First-principles data

Task: estimate the HSE06 result for N2 Sn1 Zr1 [P2/m, #10].
Answer: calculated bandgap energy 1.51 eV

Task: estimate the HSE06 result for Ac1 Se3 Si1 [P2_1/c, #14].
Answer: calculated bandgap energy 3.21 eV